Calculated properties

formula & space group & system & method & remark & result \\
\hline
Cl at the Σ7 (0001) twist grain boundary in hcp Ru & - & 1.33 nm² per solute atom & RPBE & only its sign in r2SCAN was checked against measurements & effect of solute on work of separation, per solute atom, Rice-Wang (positive = cohesion-enhancing, negative = embrittling), without solute rearrangement to other surface sites -3.47 eV \\
OH-terminated α-cristobalite SiO₂(101) with 4.9 single Si-OH groups per nm² & - & band of the Si-O stretch of OH bonded to Si (mixed with the bend of OH bonded to Si; motion of the slab's own bonds; 4 modes per cell) at the reacting site before the step O-H* + Hf(NEtMe)4 → O-Hf(NEtMe)3* + HNEtMe, simulation cell of 1.6 nm² & r2SCAN+rVV10 & - & average interatomic distance in the bonds that stretch 1.630 Å; Cartesian spring constant between the bonded atoms along the internuclear axis 26.4 eV/Å²; portion of the band attributable to the stated motion 50 % \\
1L-WSSe on 1L-WSe₂ (AbA/BaB, S-W-Se bottom to top) & - & sites labeled bottom to top, uppercase for anions and lowercase for cations, strained to the same lattice parameter & HSE06 on r2SCAN+rVV10 geometries & not checked against measurements & energy of the valence band top at K measured from the vacuum level above -4.752 eV; layer 1 character of the valence-band maximum (bottom layer = 1) 100 %; layer 2 character of the valence-band maximum (bottom layer = 1) 0.00 %; E_C(K) − E_vac,top -3.451 eV; contribution of layer 1 from the bottom to the conduction band minimum 0.00 %; contribution of layer 2 from the bottom to the conduction band minimum 100 % \\
gaseous AlCl2(dmae)⁺ & - & doublet, cation of: dichloro(2-dimethylaminoethoxo)aluminium & ωB97X-D3(BJ) & - & widest angle at aluminum between Al–Cl and Al–N bonds 113 degrees; minimum Cl-Al-O angle 99 degrees; widest angle at aluminum between Al–Cl and Al–O bonds 112 degrees; N-Al-O bond angle 87 degrees \\
vacancy-compensated Zn-doped wurtzite GaN (Zn on 6.25% of cation sites, vacancies on 2.08% of N sites) & - & zero stress, single Ga₄₅Zn₃N₄₇ SQS, lowest-energy unconstrained switching path found, 48 f.u. reversed & HSE06 on r2SCAN+rVV10 geometries & - & calculated electronic band gap (at the transition state) 1.91 eV \\
aqueous species Fe(C₃H₂O₄)(H₂O)₄⁺ & - & octahedral, sextet, ligand bound by 2 carboxyl O; ligand, in any protonation state: malonate & B3LYP-D4/C-PCM with 12 explicit outer waters & - & average bond distance between Fe and the carboxyl O of the ligand 1.962 Å; ⟨r(Fe–OH2)⟩ 2.070 Å; number of hydrogen bonds accepted from the solute by outer-shell water molecules 8; number of H-bonds accepted by the solute from the outer waters 3 \\
CH2NCH adsorbed on Al/Co-terminated CoAl(110) & - & - & rev-vdW-DF2 & this method missed its lab check & formation energy relative to CH₄(g), NH₃(g) and H₂(g) 2.30 eV \\
gas-phase reaction Cu(dmap)2 → Cu(dmap) + dmap & - & dmap: 1-dimethylamino-2-propoxo & r2SCAN-D4//PBE0-D3(BJ) & not checked against measurements & enthalpy of bond dissociation at 298 K 362.9 kJ mol⁻¹ \\
extra Bi atom in organosilicate low-k glass (SiCOH) with one methyl group bonded to each Si & - & q = 0, ensemble mean over amorphous models, lowest-energy site in each & r2SCAN+rVV10 on r2SCAN geometries & not checked against measurements; the glass is a bond-switching model & solution energy with respect to elemental bulk Bi 2.24 eV; solution energy relative to a free Bi atom -0.31 eV \\
Br substituting for one Si atom in the outermost atomic layer of Si-terminated NbSi₂(101̄2) & - & Br moves off-site on relaxation & BEEF-vdW on rescaled rev-vdW-DF2 geometries & the same calculation in rev-vdW-DF2 missed its lab check on pure metals & reaction energy for substituting Br for Si, consuming HBr(g) and yielding ½ H₂(g) and Si(s) -1.06 eV; solute segregation energy (zero at the corresponding site 4.1 Å deep, negative where this site is more stable) -4.24 eV \\
bare (101)-oriented anatase TiO₂ substrate & - & ordered monolayer of the thiol C2H6S (R-SH → RS* + H*, R = ethyl, H* on a surface anion), grafting density 5.17 molecules/nm², 2 per simulation cell & r2SCAN+rVV10 on rev-vdW-DF2 geometries & this kind of calculation missed its lab check; such changes were mostly too negative; protons moved, so the layer isn't quite the equation's product & ΔΦ (vacuum level shift, no band bending) -1.35 eV \\
zinc-blende Ge₀.₅Si₀.₅ & F4̄3m, cubic & Se_Ge, ordered structure, +2 charge state, defect concentration 1×10²⁰ cm⁻³, electron-phonon scattering neglected & r2SCAN + T-matrix and Boltzmann transport & this method missed its lab check on dopants that give free carriers; the real, disordered material conducts heat much less well & κ_L reduction at 300 K 25 %; extra thermal resistivity at T = 300 K 2.7 m K/kW \\